DFT results

Q: What does r²SCAN+rVV10 give for NiY4TeSe2 (P2/m, monoclinic)?
A: The DOS(E_F) is 0.59 per eV per atom.

Task: estimate the r2SCAN meta-GGA result for Al2CuCa (Cmcm, orthorhombic).
Answer: DOS(E_F) 0.36 per eV per atom

Task: estimate the r2SCAN meta-GGA result for La10Ge3P3 (P-62m, hexagonal).
Answer: DOS(E_F) 0.98 per eV per atom

Task: estimate the r2SCAN meta-GGA result for Sn2RuLa (Cmcm, orthorhombic).
Answer: DOS(E_F) 0.75 per eV per atom

Task: estimate the r2SCAN meta-GGA result for Zr6SnSb2 (P-62m).
Answer: DOS(E_F) 0.27 per eV per atom

Q: What does r2SCAN meta-GGA give for CuPt6Co (Fm-3m, cubic)?
A: The DOS(E_F) is 0.84 per eV per atom.

Task: estimate the r2SCAN meta-GGA result for V3Ti3Ge5 (C2/m, monoclinic).
Answer: DOS(E_F) 0.43 per eV per atom

Q: What does r2SCAN meta-GGA give for Pt6Ca2GeP (Pmmn, orthorhombic)?
A: The DOS(E_F) is 0.45 per eV per atom.

Task: estimate the r2SCAN meta-GGA result for Ru5Si3 (Cm, monoclinic).
Answer: DOS(E_F) 0.57 per eV per atom

Q: What does r2SCAN meta-GGA give for Mg2Co3Sb (R-3m)?
A: The DOS(E_F) is 0.42 per eV per atom.

Q: What does r2SCAN meta-GGA give for LaPd9Au3 (C2/m)?
A: The DOS(E_F) is 0.83 per eV per atom.

Task: estimate the r2SCAN meta-GGA result for Ni12As5 (I4/m, tetragonal).
Answer: DOS(E_F) 0.59 per eV per atom

Q: What does r2SCAN meta-GGA give for Ca2AuIn7 (P-4m2)?
A: The DOS(E_F) is 0.20 per eV per atom.

Task: estimate the r2SCAN meta-GGA result for PdAs4 (P21/c, monoclinic).
Answer: DOS(E_F) 0.35 per eV per atom

Task: estimate the r2SCAN meta-GGA result for Fe3VTi4 (P4/mmm, tetragonal).
Answer: DOS(E_F) 0.53 per eV per atom

Task: estimate the r²SCAN+rVV10 result for AlBiS2 (P3m1, trigonal).
Answer: DOS(E_F) 0.12 per eV per atom

Q: What does r2SCAN meta-GGA give for Sn4PtPd3Ba2 (P-4m2, tetragonal)?
A: The DOS(E_F) is 0.52 per eV per atom.

Q: What does r2SCAN meta-GGA give for Rh6B3As (P21/m)?
A: The DOS(E_F) is 0.45 per eV per atom.

Q: What does r2SCAN meta-GGA give for Pd8MgSr3 (R3m, rhombohedral)?
A: The DOS(E_F) is 0.59 per eV per atom.

Q: What does r2SCAN meta-GGA give for Cu4KS3 (P4/mmm, tetragonal)?
A: The DOS(E_F) is 0.42 per eV per atom.

Q: What does r2SCAN meta-GGA give for Ga2Y5Ge (I4/mcm, tetragonal)?
A: The DOS(E_F) is 0.80 per eV per atom.

Task: estimate the r2SCAN meta-GGA result for IrNi14Cr (Amm2, orthorhombic).
Answer: DOS(E_F) 1.10 per eV per atom

Q: What does r2SCAN meta-GGA give for Zn12AgPd3 (P4/mmm, tetragonal)?
A: The DOS(E_F) is 0.28 per eV per atom.

Task: estimate the r2SCAN meta-GGA result for ZnRhNi6 (P4/mmm, tetragonal).
Answer: DOS(E_F) 0.73 per eV per atom